Calculated properties

monoclinic BaAs₂ (Pc) / r²SCAN + spin-orbit coupling / r2SCAN gap with SOC 0.53 eV
hexagonal LuCuO₂ (P6₃/mmc) / r²SCAN + spin-orbit coupling / r2SCAN gap with SOC 2.73 eV
monoclinic Rb₂KPaSe₄ (P2/m) / r²SCAN + spin-orbit coupling / r2SCAN gap with SOC 1.12 eV
rhombohedral Y₆UO₁₂ (R-3) / r²SCAN + spin-orbit coupling / r2SCAN gap with SOC 2.02 eV
C11H10Br2N4 (C2/c) / r²SCAN + spin-orbit coupling / r2SCAN gap with SOC 3.01 eV
perovskite lanthanum lutetium oxide / r²SCAN + spin-orbit coupling / r2SCAN gap with SOC 4.44 eV [experiment: optical gap 5.6 eV (perovskite)]
C12H15FN2O4 (C2) / r²SCAN + spin-orbit coupling / r2SCAN gap with SOC 3.56 eV
monoclinic RbTlAgCl₃ (P2₁/m) / r²SCAN + spin-orbit coupling / r2SCAN gap with SOC 2.77 eV
orthorhombic K₃BrF₂ (Immm) / r²SCAN + spin-orbit coupling / r2SCAN gap with SOC 5.32 eV
triclinic Li₂Ag₄P₆O₁₈·2H₂O (P-1) / r²SCAN + spin-orbit coupling / r2SCAN gap with SOC 2.89 eV
monoclinic PbInBrF₂ (P2₁/m) / r²SCAN + spin-orbit coupling / r2SCAN gap with SOC 2.47 eV
NaSn2(PO4)3 (R-3) / r²SCAN + spin-orbit coupling / r2SCAN gap with SOC 4.59 eV
Rb2KTlBr4 (P2/m) / r²SCAN + spin-orbit coupling / r2SCAN gap with SOC 3.89 eV
C17H17ClN2O (P-1) / r²SCAN + spin-orbit coupling / r2SCAN gap with SOC 2.91 eV
trigonal RhPCl₂ (P3m1) / r²SCAN + spin-orbit coupling / r2SCAN gap with SOC 1.99 eV
triclinic C₁₈H₈B₂N₄S₄ (P-1) / r²SCAN + spin-orbit coupling / r2SCAN gap with SOC 1.07 eV